DFT results

WMo4 (C2/m), (100) surface, 6.5 Å film
functional: BLYP
remark: doubtful: it includes the strain energy of another functional's geometry
specific surface energy: 2.42 J/m²

rhombohedral WSiC₂(112̄0) surface (R3m), 4.7 Å thick film
functional: GGA-PBEsol
remark: doubtful: it includes the strain energy of another functional's geometry
specific surface energy: 2.17 J/m²

Sn2GeSeTe2 (P3m1), (11-20) surface, 8.7 Å film
functional: GGA-PBEsol
remark: doubtful: it includes the strain energy of another functional's geometry
specific surface energy: 0.31 J/m²

trigonal ordered Cd₀.₅Zn₀.₅S(112̄0) surface (P3m1), 5.9 Å thick film
functional: GGA-PBEsol
specific surface energy: 0.41 J/m²

monoclinic ordered Mg₀.₂₅Zn₀.₇₅O(010) surface (Cm), 6.5 Å thick film
functional: rigid-ion Morse (force field)
specific surface energy: 1.27 J/m²

tetragonal LaNiBN(100) surface (P4/nmm), 7.4 Å thick film
functional: GGA-PBE
remark: doubtful: it includes the strain energy of another functional's geometry
specific surface energy: 1.48 J/m²

rhombohedral ordered PbS₀.₅Se₀.₅(112̄0) surface (R3̄m), 8.5 Å thick film
functional: PET-OMAD-S (machine-learned potential)
specific surface energy: 0.34 J/m²

HgZnSeTe (R3m), (11-20) surface, 4.2 Å film
functional: PET-OMAD-S (machine-learned potential)
specific surface energy: 0.14 J/m²

trigonal ordered Ga₀.₅Al₀.₅N(112̄0) surface (P3m1), 9.5 Å thick film
functional: DFT-LDA
remark: doubtful: it includes the strain energy of another functional's geometry
specific surface energy: 2.27 J/m²

tetragonal SrCuZnGe₂(100) surface (I4̄m2), 8.5 Å thick film
functional: PET-OMat-S (machine-learned potential)
specific surface energy: 0.80 J/m²

tetragonal Hf₂Pd(110) surface (I4/mmm), 11.5 Å thick film
functional: PW91
remark: doubtful: it includes the strain energy of another functional's geometry
specific surface energy: 1.82 J/m²

orthorhombic ordered Mg₀.₅Zn₀.₅O(010) surface (Cmmm), 11.8 Å thick film
functional: PET-OMat-S (machine-learned potential)
specific surface energy: 2.93 J/m²

W4Mo (C2/m), (110) surface, 12.7 Å film
functional: r²SCAN
remark: doubtful: it includes the strain energy of another functional's geometry
specific surface energy: 3.72 J/m²

rhombohedral AgCrTe₂(112̄0) surface (R3m), 4.1 Å thick film
functional: GGA-PBE
specific surface energy: 0.27 J/m²

orthorhombic MoPt₂(001) surface (Immm), 8.4 Å thick film
functional: GGA-PBE
specific surface energy: 2.22 J/m²

rhombohedral Fe₃Co₂(0001) surface (R3̄m), 4.1 Å thick film
functional: r²SCAN
remark: doubtful: it includes the strain energy of another functional's geometry
specific surface energy: 2.81 J/m²

monoclinic MoCrSi₂(001) surface (P2₁), 14.1 Å thick film
functional: SevenNet-0 (machine-learned potential)
specific surface energy: 1.68 J/m²

trigonal CoAgAl(112̄0) surface (P3m1), 7.0 Å thick film
functional: GGA-PBEsol
remark: doubtful: it includes the strain energy of another functional's geometry
specific surface energy: 1.56 J/m²

trigonal CaMg₂Sb₂(101̄1) surface (P3̄m1), 7.1 Å thick film
functional: GGA-PBEsol
specific surface energy: 0.77 J/m²

trigonal ordered In₀.₅Al₀.₅As(112̄0) surface (P3m1), 6.2 Å thick film
functional: DFT-LDA
specific surface energy: 0.71 J/m²

NbAs2 (C2/m), (100) surface, 8.1 Å film
functional: DFT-LDA
specific surface energy: 1.73 J/m²

zincblende GaP(110) surface, 11.5 Å thick film
functional: MS2
remark: doubtful: it includes the strain energy of another functional's geometry
specific surface energy: 0.88 J/m²
measured: surface energy = 1.9 J/m² (zinc-blende, (110) face)

O3-type NaCrS2 (R-3m), (11-20) surface, 3.5 Å film
functional: GGA-PBE
remark: doubtful: it includes the strain energy of another functional's geometry
specific surface energy: 0.57 J/m²

orthorhombic TiIrO₄(010) surface (Cmmm), 6.5 Å thick film
functional: GGA-PBE
specific surface energy: 0.76 J/m²

HfTiSi2C4 (P3m1), (11-20) surface, 4.9 Å film
functional: GGA-PBE
specific surface energy: 1.74 J/m²

monoclinic ordered RuGe₀.₅Si₀.₅(100) surface (P2₁), 4.8 Å thick film
functional: PET-OMat-S (machine-learned potential)
specific surface energy: 1.72 J/m²

trigonal ordered In₀.₅Al₀.₅Sb(112̄0) surface (P3m1), 9.1 Å thick film
functional: DFT-LDA
remark: doubtful: it includes the strain energy of another functional's geometry
specific surface energy: 0.51 J/m²

IrSn2 (Fm-3m), (110) surface, 4.5 Å film
functional: GGA-PBEsol
specific surface energy: 1.04 J/m²

Hg3S2Te (P3m1), (11-20) surface, 6.6 Å film
functional: PBE+D3(BJ)
remark: doubtful: it includes the strain energy of another functional's geometry
specific surface energy: 0.30 J/m²

hexagonal TiAl(112̄0) surface (P6̄m2), 7.1 Å thick film
functional: PET-OMAD-S (machine-learned potential)
specific surface energy: 1.70 J/m²

monoclinic Ti₂GaSeS₂(100) surface (C2), 7.1 Å thick film
functional: GGA-PBE
remark: doubtful: it includes the strain energy of another functional's geometry
specific surface energy: 0.38 J/m²

o-ZrRuP(010) surface, 3.9 Å thick film
functional: r²SCAN
remark: doubtful: it includes the strain energy of another functional's geometry
specific surface energy: 2.29 J/m²